{"formula": "LaCuSb₂", "sg": "P4/nmm, no. 129", "xc": "r2SCAN", "plasma energy [eV]": 4.8, "root mean square Fermi speed [×10⁶ m/s]": 0.75, "states of both spins at Fermi level [per eV per atom]": 0.39, "electron phonon coupling lambda": 0.52, "transport electron phonon coupling": 0.68, "phonon energy below which half of the transport coupling lies [meV]": 11}